Ru in #225, under uniaxial compression along [111], all other stress components relaxed / r²SCAN (remark: past the first instability in r2SCAN) / d(Ru–Ru) of the most stretched bond at a compressive strain of 6% 2.714 Å / d(Ru–Ru) of the most stretched bond at a compressive strain of 8% 2.732 Å / d(Ru–Ru) of the most stretched bond at a compressive strain of 10% 2.756 Å / d(Ru–Ru) of the most stretched bond at a compressive strain of 12% 2.784 Å / d(Ru–Ru) of the most stretched bond at a compressive strain of 14% 2.824 Å / d(Ru–Ru) of the most stretched bond at a compressive strain of 15% 2.850 Å